Within r2SCAN meta-GGA, Cu2HgSiSe2S2 (Fmm2) is found to have a computed E_g^dir (with SOC) of 0.53 eV.
Within r2SCAN meta-GGA, Sr2Hf7O16 (R-3) is found to have a computed E_g^dir (with SOC) of 5.27 eV.
Y2Pt2O7 (Fd-3m, No. 227) was studied in r2SCAN meta-GGA, where its computed E_g^dir (with SOC) equals 1.97 eV.
Within r2SCAN+rVV10, SnSe2 (I-42d, No. 122) is found to have a computed E_g^dir (with SOC) of 1.42 eV. In the lab, SnSe2 (CdI2 type (C6), P-3m1) shows a smallest direct gap of 1.62 eV (direct transition, optical absorption).
Within r2SCAN meta-GGA, Li2UMo2O10 (P-1, No. 2) is found to have a computed E_g^dir (with SOC) of 2.54 eV.
Within r2SCAN+rVV10, Zn2GeTe4 (I-42m, No. 121) is found to have a computed E_g^dir (with SOC) of 0.92 eV.
NaBa3BiO6 (R-3c, No. 167) was studied in r2SCAN meta-GGA, where its computed E_g^dir (with SOC) equals 2.72 eV.